crystal	space group	theory	distance to the next valence band [eV]
Tl4SiSe4	C2/c	r²SCAN+rVV10	0.00
Cs2Se	Fdd2	r²SCAN+rVV10	0.00
Ba3GeS5	I4/mcm	r²SCAN+rVV10	0.18
Cs2DyErSe4	P-3m1	r²SCAN+rVV10	0.00
C2H10Cl2N2	P21/c	r²SCAN+rVV10	0.07
K3LiZn2H8	P-3m1	r2SCAN	0.20
Pr3(BO3)2Cl3	P63/m	r2SCAN	0.00
K2CuSbCl6	P1	r²SCAN+rVV10	0.11
TbYH2I4	P-6m2	r²SCAN+rVV10	0.23
Sr6ScAl(BO3)6	R-3	r2SCAN	0.00
CsRbLi4As2	Pmm2	r²SCAN+rVV10	0.22
ordered Mg0.5Zn0.5Te	P3m1	r²SCAN+rVV10	0.00
RbSbOSe	Cc	r²SCAN+rVV10	0.26
C15H14N2O4	C2/c	r²SCAN+rVV10	0.00
Sr5Sb4	Cmce	r²SCAN+rVV10	0.31
Cs2Ge3Cl8	C2/m	r²SCAN+rVV10	0.29
C13H10Br2FNO	P-1	r²SCAN+rVV10	0.02
RbK2AlF6	P21/c	r2SCAN	0.00
C16H18O4	P21/c	r²SCAN+rVV10	0.00
Cs2PaOBr5	I4mm	r²SCAN+rVV10	0.00
PaI4Cl	I4/m	r²SCAN+rVV10	0.36
Li3AlF6	Pna21	r2SCAN	0.00
C12H6N2S3	P-1	r²SCAN+rVV10	0.08
PbAlSbO6	P-31c	r2SCAN	0.00
Ba2CeCu2Se5	C2/m	r²SCAN+rVV10	0.00
C16H8F4N2S2	P21/c	r²SCAN+rVV10	0.00
ZnAlAsSe	R3m	r2SCAN	0.00
SrLaAuSeS2	Cmcm	r²SCAN+rVV10	0.00
Cd3UO6	R-3	r2SCAN	0.00
Ca3SeO6	P21/c	r2SCAN	0.00
Pb2RuO5	I4mm	r²SCAN+rVV10	1.27
K3BiSc2Se6	C2/m	r²SCAN+rVV10	0.15